Simulation summary

BaAu2SiSe4 (space group I222)
functional: LAK
hole effective mass (harmonic mean over directions): 0.682 mₑ

Cu2ZnPbS4 (space group P-42m)
functional: PET-OMAD-S (machine-learned potential)
C44: 33.88 GPa
VRH Poisson's ratio: 0.340
isotropic aggregate VP: 4.329 km/s
transverse sound velocity vt of the polycrystalline aggregate: 2.129 km/s
Debye temperature from elastic constants: 261.6 K

C2H4P4 (space group Cc), under 1.5 GPa pressure
functional: HSE06+D3
largest P–ligand distance in the first coordination shell: 2.096 angstrom
ΔV/V0: -16.32 %

TiRh4Zn2Ge (space group P4/mmm), ε_biax = +2% in the (001) plane
functional: PBEsol
density of states within about 0.2 eV of the Fermi energy: 0.335 states/eV per atom
half-trace of the in-plane stress tensor (compression negative): 3.900 GPa